Hg$_{2}$OTe in #8 by DFT (r2SCAN) → heat of formation -0.1 eV per atom
YHfSb in P4/nmm by optB88-vdW → heat of formation -0.7 eV per atom
As$_{2}$La$_{6}$SSe$_{3}$ in #5 by DFT (r2SCAN) → heat of formation -2.2 eV per atom
TiZr3SSe7 in P3m1 by r2SCAN+D3(BJ) → heat of formation -1.5 eV per atom
Ag2Cu2TiS4 in I-42m by MACE-MPA-0 (machine-learned potential) → heat of formation -0.6 eV per atom
B$_{3}$NP$_{2}$ in #156 by PET-OMAD-S (machine-learned potential) → heat of formation -0.4 eV per atom
Br$_{3}$ClHf$_{2}$S$_{4}$ in #1 by rev-vdW-DF2 (remark: doubtful: it includes the strain energy of another functional's geometry) → heat of formation -1.4 eV per atom
cesium chloride CsCl$_{2}$ in #12 by hybrid DFT (HSE06) → heat of formation -1.4 eV per atom
ZrSe in Cmcm by DFT (PBEsol) → heat of formation -1.4 eV per atom
La$_{2}$NiZn intermetallic in #225 by hybrid DFT (HSE06) (remark: doubtful: it includes the strain energy of another functional's geometry) → heat of formation -0.2 eV per atom
Y$_{2}$HfIn$_{2}$ intermetallic in #71 by DFT-LDA (remark: doubtful: it includes the strain energy of another functional's geometry) → heat of formation -0.3 eV per atom
chalcopyrite GeMgP$_{2}$ by vdW-DF → heat of formation -0.4 eV per atom
mercury lead selenide Hg$_{3}$Pb$_{2}$Se$_{5}$ in #160 by SevenNet-0 (machine-learned potential) → heat of formation -0.3 eV per atom
NiAu$_{2}$Zn intermetallic in #99 by DFT (r2SCAN) → heat of formation -0.1 eV per atom
palladium germanide PdGe in #166 by optB88-vdW (remark: doubtful: it includes the strain energy of another functional's geometry) → heat of formation -0.2 eV per atom
palmierite-type O$_{8}$Sr$_{3}$V$_{2}$ by rev-vdW-DF2 → heat of formation -3.1 eV per atom